DFT results

formula, symmetry, functional, result
AsSeCl, P21/c, r2SCAN+rVV10, average Bader charge of As 0.82 e; average Bader charge of Se -0.30 e; average Bader charge of Cl -0.51 e
AgPbOBr, P4/nmm, r2SCAN+rVV10 shifted to the HSE06 gap, n(E ⊥ c) at 589 nm 2.24; nc(589 nm) 2.00
KCuRe2O8, P-3, r²SCAN, density of states effective mass for electrons 4.7 mₑ; conduction-band effective DOS at room temperature 2.6e+20 cm⁻³; energy separation between the two lowest conduction bands 0.16 eV; hole effective mass mh* 26 mₑ; valence band DOS mass 24 mₑ; effective density of states in the valence band at room temperature 3e+21 cm⁻³
Sr2InGaS5, Cmc21, r²SCAN, electric field gradient Vzz at In 3.18 ×10²¹ V/m²; In quadrupolar asymmetry parameter ηQ 0.14; magnitude of CQ(In) 59.4 MHz; highest In NQR frequency 9.89 MHz; electric field gradient Vzz at Ga -4.01 ×10²¹ V/m²; Ga quadrupolar asymmetry parameter ηQ 0.67
NbPdSe5, Cmcm, HSE06, calculated Eg 0.00 eV
Li2BaThBr8, P2/m, r2SCAN+rVV10 shifted to the HSE06 gap, lowest photon energy with direct absorption coefficient α_dir ≥ 1 μm⁻¹ 4.77 eV; calculated absorption onset relative to the band gap 0.10 eV; lowest photon energy with direct absorption coefficient α_dir ≥ 10 μm⁻¹ 5.10 eV; α_direct at λ = 589 nm 0.00 per μm; photovoltaic efficiency limit of a 0.5 μm film from direct optical transitions 0.0 %
BaCa2OsO6(O2), P-1, r²SCAN, energy above the hull (EAH) 29 meV per atom; cohesive energy (E_coh) 5.18 eV/atom; calculated density 5.67 g/cm^3; formation energy with SOC -2.088 eV/atom
Sc6AgAl5, Cmmm, r²SCAN, ΔHf -0.43 eV/atom